r²SCAN ΔSCF gives an O atom (neighbours Ga at 1.81 Å (which has 4 O), Ga at 1.83 Å (4 O); 2.63 Å from the defect) at an O vacancy holding one H (charge +1; as H on metal; the missing O was bonded to 1 In, 2 Ga and 1 Zn; nearest metals Ga at 1.7 Å, In at 2.5 Å, Ga at 2.6 Å, Zn at 2.7 Å and Ga at 3.4 Å) in amorphous InGaZnO4 of low density (5.53 g/cm³) (remark: not checked against measurements; a learned potential made the glass; without the cell's charged background, about 0.2 eV higher per unit of positive charge) an O 1s XPS binding energy shift vs. the mean over O atoms in the defect-free film of -0.51 eV.